Simulation summary

BaSe$_{3}$ in P4mm, tetragonal was studied in r²SCAN+rVV10, where its heat of formation equals -1.17 eV per atom.
RbCsSiTeS$_{2}$ in C2/m, monoclinic was studied in r²SCAN+rVV10, where its heat of formation equals -1.16 eV per atom.
B2 CaCd in Pm-3m was studied in r²SCAN, where its heat of formation equals -0.37 eV per atom.
AuTa2F12 in P-1 was studied in r²SCAN+rVV10, where its heat of formation equals -2.98 eV per atom.
Within r²SCAN, Sn$_{2}$Rh$_{7}$Sr$_{3}$ in R-3m, rhombohedral is found to have a heat of formation of -0.42 eV per atom.
Within r²SCAN+rVV10, C$_{7}$H$_{7}$LiO$_{4}$ in P2$_{1}$/c, monoclinic is found to have a heat of formation of -0.65 eV per atom.
Within r²SCAN, SrPd3Ga9 in C2/m is found to have a heat of formation of -0.40 eV per atom.
InF in Aem2, orthorhombic was studied in r²SCAN+rVV10, where its heat of formation equals -1.82 eV per atom.
Sc$_{4}$BaS$_{6}$ in Cmcm, orthorhombic was studied in r²SCAN, where its heat of formation equals -2.22 eV per atom.
Pt$_{3}$Ni$_{2}$Sr in P6/mmm, hexagonal was studied in r²SCAN, where its heat of formation equals -0.51 eV per atom.
Within r²SCAN, FeMn$_{2}$ in I4/mmm, tetragonal is found to have a heat of formation of 0.05 eV per atom.
SnPdSc in P-62c, hexagonal was studied in r²SCAN, where its heat of formation equals -0.88 eV per atom.
Within r²SCAN+rVV10, ZrPu$_{2}$K$_{3}$Te$_{6}$ in C2/m, monoclinic is found to have a heat of formation of -1.36 eV per atom.
Within r²SCAN+U, ScCeSrO$_{4}$ in Cmc2$_{1}$, orthorhombic is found to have a heat of formation of -3.63 eV per atom.
NiCoZr$_{4}$P$_{2}$ in Pm, monoclinic was studied in r²SCAN, where its heat of formation equals -1.02 eV per atom.
Within r²SCAN, Zn$_{3}$Cu$_{2}$Sc$_{2}$ in C2/m, monoclinic is found to have a heat of formation of -0.32 eV per atom.